First-principles data

crystal & space group & case & functional & remark & result \\
\hline
VW5Mo6 & Immm & (001) surface, 19.9 Å film & HSE06 & doubtful & density of states within about 0.2 eV of the Fermi level 0.471 states/eV per atom \\
(1 0 0)-oriented tetragonal HfNb2Ga2 surface & P4/mbm & film thickness 14.0 Å & HISS & - & density of states within about 0.2 eV of the Fermi level 0.615 states/eV per atom \\
(0 1 0)-oriented orthorhombic Ti5WGe2Si2 surface & Cmmm & film thickness 8.7 Å & r2SCAN+SOC & - & density of states within about 0.2 eV of the Fermi level 0.806 states/eV per atom \\
orthorhombic AgCuNiSn & Ama2 & - & r2SCAN & - & density of states within about 0.2 eV of the Fermi level 0.381 states/eV per atom \\
Mg2ZnSi & Amm2 & (010) surface, 9.7 Å film & MS-PBEl & doubtful & density of states within about 0.2 eV of the Fermi level 0.316 states/eV per atom \\
(1 1 0)-oriented orthorhombic YIrGe surface & Pnma & film thickness 7.2 Å & TM & - & density of states within about 0.2 eV of the Fermi level 0.577 states/eV per atom \\
(0 0 1)-oriented monoclinic V2Pd5 surface & C2/c & film thickness 7.0 Å & r2SCAN & - & density of states within about 0.2 eV of the Fermi level 0.795 states/eV per atom; spin polarisation near the Fermi level 24.15 %; largest spin moment on one atom 1.733 μB \\
(1 0 0)-oriented monoclinic PtPdZn4 surface & C2/m & film thickness 4.1 Å & HISS & - & density of states within about 0.2 eV of the Fermi level 0.314 states/eV per atom \\